{"compound": "YCu2Si2 (100) surface", "space_group": "I4/mmm", "system": "thickness t = 5.9 Å", "method": "LDA", "remark": "doubtful: it includes the strain energy of another functional's geometry", "surface energy [J/m²]": 1.97}
{"compound": "SrMgAu5 (100) surface", "space_group": "I-4m2", "system": "thickness t = 14.3 Å", "method": "PBEsol", "surface energy [J/m²]": 1.04}
{"compound": "YTiF6", "space_group": "Fm-3m", "system": "(001) surface, 8.2 Å film", "method": "SevenNet-0 (machine-learned potential)", "surface energy [J/m²]": 0.55}
{"compound": "ScBiO4 (001) surface", "space_group": "P2/c", "system": "thickness t = 10.6 Å", "method": "HSE06", "surface energy [J/m²]": 1.28}
{"compound": "In2Ga2BAs5 (100) surface", "space_group": "I-4m2", "system": "thickness t = 4.0 Å", "method": "HISS", "remark": "doubtful: it includes the strain energy of another functional's geometry", "surface energy [J/m²]": 0.50}
{"compound": "Fe2Pt2Pd5 (100) surface", "space_group": "C2/m", "system": "thickness t = 8.2 Å", "method": "MACE-MPA-0 (machine-learned potential)", "surface energy [J/m²]": 1.79}
{"compound": "V2CoPd (110) surface", "space_group": "P4/mmm", "system": "thickness t = 5.5 Å", "method": "PBEsol", "surface energy [J/m²]": 2.60}
{"compound": "Pd4Ag (001) surface", "space_group": "Immm", "system": "thickness t = 6.9 Å", "method": "HISS", "remark": "doubtful: it includes the strain energy of another functional's geometry", "surface energy [J/m²]": 1.55}
{"compound": "AgCd2AlS4 (100) surface", "space_group": "I-42m", "system": "thickness t = 5.7 Å", "method": "PBEsol", "surface energy [J/m²]": 0.68}
{"compound": "Rb2TiF5 (010) surface", "space_group": "Immm", "system": "thickness t = 12.6 Å", "method": "r2SCAN+D3(BJ)-ATM", "surface energy [J/m²]": 0.56}
{"compound": "Co4PdAl5 (101) surface", "space_group": "P4/mmm", "system": "thickness t = 8.3 Å", "method": "BEEF-vdW", "remark": "doubtful: it includes the strain energy of another functional's geometry", "surface energy [J/m²]": 2.50}
{"compound": "Cd3S2Te", "space_group": "P3m1", "system": "(11-20) surface, 6.4 Å film", "method": "PBEsol", "surface energy [J/m²]": 0.33}
{"compound": "Ni5Ge", "space_group": "Cmmm", "system": "(010) surface, 10.4 Å film", "method": "PET-OMat-S (machine-learned potential)", "surface energy [J/m²]": 2.41}
{"compound": "α-UO3 (10-10) surface", "space_group": "P-3m1", "system": "thickness t = 13.0 Å", "method": "PBEsol", "surface energy [J/m²]": 0.67}
{"compound": "ZrNiSi (100) surface", "space_group": "Imm2", "system": "thickness t = 7.8 Å", "method": "HSE06", "remark": "doubtful: it includes the strain energy of another functional's geometry", "surface energy [J/m²]": 2.36}
{"compound": "La3Cu2Sn2 (100) surface", "space_group": "Immm", "system": "thickness t = 8.8 Å", "method": "r2SCAN", "surface energy [J/m²]": 1.07}